BaSi6 (Cmcm, No. 63)
functional: PW91
density of states within about 0.4 eV of the Fermi level: 0.302 states/eV per atom

rutile IrO2, +2% biaxial strain in the (110) plane
functional: optB88-vdW
density of states within about 0.2 eV of the Fermi level: 0.521 states/eV per atom

1T-HfSe2 (P-3m1), +1% biaxial strain in the (0001) plane, other dimensions held
functional: PBE+D3(BJ)
lowest optical phonon at the zone centre (negative if imaginary): 98.81 cm⁻¹

NiAs-type AlP
functional: WC
density of states within about 0.2 eV of the Fermi level: 0.169 states/eV per atom
mean Fermi velocity: 5.767 10⁵ m/s

Se2Si (P6_222, No. 180)
functional: HSE06@PBE
calculated smallest direct gap: 1.774 eV

In2SSe (P6_3mc, No. 186)
functional: PBE+D3
hole mass (harmonic mean over directions): 0.204 m_e

Co2PdRuSi8 (Pmmm, No. 47)
functional: r²SCAN
volume: 13.8 Å³ per atom

SnTe4W (P-6m2, No. 187)
functional: revTPSS
density of states within about 0.2 eV of the Fermi level: 0.379 states/eV per atom